Computed values

LAK on r2SCAN geometries predicts that an In atom (bonded to 5 O; to 6 O without the defect; 2.52 Å from the defect) at interstitial H (charge -1; as a hydroxyl; nearest metals Ga at 2.4 Å, In at 2.5 Å, In at 2.8 Å, In at 3.2 Å and Zn at 3.3 Å) in non-crystalline InGaZnO4 formed by cooling at 3 kelvin per picosecond (remark: such values missed their lab check, which had only other elements; a learned potential made the glass; it may ionize in a larger cell; metals trap two of the electrons, and in HSE06 such forms are almost never as stable as charge +1; includes a lasting rearrangement of the glass) has a quadrupole coupling C_Q of ¹¹⁵In of -205 MHz.